Calculated properties

r2SCAN+rVV10 run on In-substituted wurtzite Al0.75Sc0.25N (2.08% cation-site substitution), no applied stress, one SQS realization with cell contents Al35Sc12InN48 finished: crystallographic density = 3.471 g/cm³, effective polar phonon frequency normal to the c axis = 622 cm-1, effective frequency of polar phonons polarised along c = 518 cm-1
r2SCAN meta-GGA run on amorphous Al60Ti40 (remark: not checked against measurements; a learned potential made the glass) finished: density = 3.57 g/cm³, rough bulk modulus = 110 GPa
rev-vdW-DF2 run on solid C9H27B3N6 (SMILES CN(C)B1N(C)B(N(C)C)N(C)B(N(C)C)N1C), P-1 molecular crystal with 2 formula units in the primitive unit cell finished: dens. = 1.157 g/cm³
r2SCAN+rVV10 run on tetragonal (P42/nmc) ZrO2 with Gd on 6.25% of the cation sites and F on 3.12% of the anion sites, stress-free, one quasi-random Zr30Gd2O62F2 cell finished: crystallographic density = 6.215 g/cm³, effective polar phonon wavenumber = 213 cm-1